B2GP-PLYP-D3(BJ)//ωB97X-D3(BJ) gives the gas-phase ion-pair formation e⁻ + W(NMe2) → W⁺ + NMe2⁻ + e⁻ (remark: not checked against measurements) a thermochemical onset at 0 K of 10.83 eV.

r²SCAN predicts that the molecular N2 interstitial defect in amorphous GaZnO (Ga/Zn = 5/1) (Q = 0, molecular N2 configuration, N–metal coordination number 0 for both atoms) (remark: a learned potential made the glass) has a d(N–N) of 1.092 Å, a harmonic wavenumber of the highest localised defect vibration (host immobilised) of 2408 1/cm and an average Bader charge of those N atoms of -0.04 e.

harmonic transition-state theory on r²SCAN+rVV10//rev-vdW-DF2 gives Si2H6(ad) → 2 SiH3(ad) on Mo(110) (N(CH3)2 precoverage: 4.5 nm⁻²) (lateral cell area: 1.12 nm²) (remark: the same calculation in rev-vdW-DF2 missed its lab check on clean surfaces' barriers; the layer rearranges into a higher form than its reference, and a lower one may exist; only an estimate, as no saddle converged) a log10(k_rev/s⁻¹) at 300 °C, per site at unit coverages of -22.9.

r²SCAN gives F replacing O (F(O)) in bromellite (beryllia) a closest fluorine–beryllium distance, charge state -1 of 1.49 Å and an off-center displacement of F (charge state -1) of 0.81 Å.